[PBEsol] Gd3Se2F4 (space group I4/mmm), on the lattice of Gd3S2F4: calculated VBM–CBM gap = 0.00 eV
[PBEsol] Sc2Se2Te (space group Immm), (001) plane strained biaxially by +1%, remaining dimensions unchanged: calculated VBM–CBM gap = 0.50 eV
[HSE06+D3(BJ)] XeC2O4F2 (space group C2/m): calculated VBM–CBM gap = 5.53 eV
[HSE06] In2B4AsPSb4 (space group Cm): calculated VBM–CBM gap = 0.00 eV
[HSE06] BaSrGeAs2 (space group P21), +0.75% equibiaxial strain in (001): calculated VBM–CBM gap = 1.00 eV
[PBEsol] KYbO2 (space group R-3m) (remark: 4f levels left out): calculated VBM–CBM gap = 4.06 eV
[HSE06] SnPbCd2Br4I4 (space group P-1), +1.5% equibiaxial strain in (100): calculated VBM–CBM gap = 2.89 eV
[PBEsol] PdAu (space group R-3m), -1.5% biaxial strain in the (11-20) plane: calculated VBM–CBM gap = 0.00 eV
[r2SCAN] AgAl3Bi2Se2 (space group P-4m2) (remark: doubtful: the gap is so narrow that the bands may be crossed or inverted): calculated VBM–CBM gap = 0.11 eV
[QSGW] Al6Si5 (space group R-3c), +2% uniaxial strain along [0001]: calculated VBM–CBM gap = 0.91 eV
[evGW0@r2SCAN] ScGeBiTe4, atomically thin sheet (remark: doubtful: the step to a band edge, which was taken from another method's bands, may not hold here): calculated VBM–CBM gap = 1.54 eV
[PBEsol] MgPdAu6 (space group I4/mmm), -2.4% equibiaxial strain in (001): calculated VBM–CBM gap = 0.00 eV
[r2SCANh] SiBi4Te7 (space group P-3m1), at 4 GPa (remark: doubtful): calculated VBM–CBM gap = 0.65 eV
[TPSSh] C6F8O4 (space group P-1), at 3 GPa: calculated VBM–CBM gap = 3.94 eV
[evGW0@r2SCAN] TiSeHBr (space group R3m): calculated VBM–CBM gap = 2.19 eV
[r2SCAN] Cu3Au-type TaIr3: calculated VBM–CBM gap = 0.00 eV